## KSi (potassium silicide) (P-43n, #218), neutral Si-site vacancy, 24i site at (0.06, 0.43, 0.68), Si-rich conditions
r2SCAN results
formation energy: 1.5 eV

## Gd3YO6 (R-3, #148), neutral Gd-site vacancy, Gd-rich growth conditions
r2SCAN results
formation energy: 13.8 eV

## Fe3Al2Si4 (Cmcm, #63), neutral Fe-site vacancy, Fe-rich chemical potential, lattice site 4c, frac. coords. [0, 0.15, 0.25]
r2SCAN results
formation energy: 2.3 eV

## Nb4O5 (P42/nmc, #137), neutral O-site vacancy, under O-rich growth conditions, 2a site at x = 0.75, y = 0.25, z = 0.75
r2SCAN results
formation energy: 4.5 eV

## Sr3Al4O9 (P-1, #2), neutral Sr-site vacancy, 2i site at (0.31, 0.21, 0.46), Sr-rich conditions
r2SCAN results
formation energy: 9.7 eV

## orthorhombic zinc silicon nitride, neutral N-site vacancy, under N-rich growth conditions, 4a site at x = 0.06, y = 0.6, z = 0.35
r2SCAN results
formation energy: 5.4 eV

## Heusler YAu2In (Fm-3m, #225), neutral Y-site vacancy, Y-rich growth conditions
r2SCAN results
formation energy: 2.9 eV

## Aurivillius-phase Bi2W2O9 (Pbcn, #60), neutral O-site vacancy, Wyckoff 8d, x = 0.25, y = 0.01, z = 0.41, oxygen-rich growth
r2SCAN results
formation energy: 3.9 eV

## sulvanite-type Cu3VTe4 (P-43m), neutral V vacancy, V-rich
r²SCAN+rVV10 results
formation energy: 3.5 eV

## CaCu2O3 (Pmmn, #59), neutral Cu-site vacancy, Cu-rich growth conditions
r2SCAN results
formation energy: 1.8 eV

## InGa3Sb4 (P-43m), neutral Ga vacancy, Ga-rich
r²SCAN+rVV10 results
formation energy: 2.0 eV

## LuBiO4 (C2/c, #15), neutral Bi-site vacancy, Bi-rich growth conditions
r2SCAN results
formation energy: 6.5 eV

## HgP2 (P63/mmc, #194), neutral Hg-site vacancy, Hg-rich growth conditions
r²SCAN+rVV10 results
formation energy: 0.4 eV

## Ag2PdO2 (Immm, #71), neutral Ag-site vacancy, Ag-rich growth conditions
r2SCAN results
formation energy: 0.4 eV

## MgHg2Se2S (Cmc21), neutral S vacancy, S-rich
r²SCAN+rVV10 results
formation energy: 2.3 eV

## SrV2(P2O7)2 (P-1, #2), neutral Sr-site vacancy, Sr-rich growth conditions
r²SCAN+U results
formation energy: 7.7 eV

## Hf3GeO8 (P-43m, #215), neutral O-site vacancy, 4e (0.2, 0.2, 0.2), O-rich environment
r2SCAN results
formation energy: 4.6 eV

## Co3NiSi8 (Pm-3m), neutral Ni vacancy, Ni-rich
r2SCAN results
formation energy: 2.5 eV

## Ba2Nb15O32 (R-3), neutral O vacancy, site 6c at 0 0 0.24, O-rich
r2SCAN results
formation energy: 5.1 eV

## NiRhCuZn (F-43m), neutral Ni vacancy, Ni-rich
r2SCAN results
formation energy: 0.9 eV

## WAl4 (Cm, #8), neutral W-site vacancy, Wyckoff position 4b (0.16, 0.36, 0.66), in the W-rich limit
r2SCAN results
formation energy: 2.2 eV

## chalcopyrite cadmium germanium arsenide (I-42d, #122), neutral Ge-site vacancy, Ge-rich growth conditions
r²SCAN+rVV10 results
remark: ends as As on Ge's site beside a vacancy of As
formation energy: 1.8 eV

## Ag3In(PO4)2 (C2/m, #12), neutral O-site vacancy, 4i site at (0.24, 0, 0.11), O-rich conditions
r2SCAN results
remark: Another defect let the crystal relax to a form that is 3 meV per atom lower, so the crystal is unstable at 0 K
formation energy: 3.5 eV

## YCo12B6 (R-3m, #166), neutral Y-site vacancy, Y-rich growth conditions
r2SCAN results
formation energy: 5.6 eV

## Ag2V3TeS6 (Pm, #6), neutral Te-site vacancy, Te-rich growth conditions
r2SCAN results
formation energy: 0.8 eV

## Ba7In2Se6F8 (C2/m, #12), neutral Se-site vacancy, 4i site at (0.24, 0, 0.85), Se-rich conditions
r2SCAN results
formation energy: 1.9 eV

## C14 HfAl2 (P63/mmc, #194), neutral Al-site vacancy, under Al-rich growth conditions, 2a site at x = 0, y = 0, z = 0
r2SCAN results
formation energy: 1.8 eV

## La6MnGe2S14 (P3, #143), neutral S-site vacancy, Wyckoff position 1b at (1/3, 2/3, 0.21), in the S-rich limit
r2SCAN results
formation energy: 1.9 eV

## C4H20MnN4Te2 (C2/c), neutral H vacancy, site 8f at 0.06 0.12 0.33, H-rich
r²SCAN+rVV10 results
formation energy: 1.2 eV

## VNiP (Pnma, #62), neutral vanadium-site vacancy, V-rich growth conditions
r2SCAN results
formation energy: 1.4 eV

## weberite Na2CuGaF7, neutral F-site vacancy, 8f site at (0.12, 0.33, 0.05), F-rich conditions
r2SCAN results
formation energy: 3.5 eV

## Pr2Pd2In (P4/mbm), neutral In vacancy, In-rich
r2SCAN results
formation energy: 2.1 eV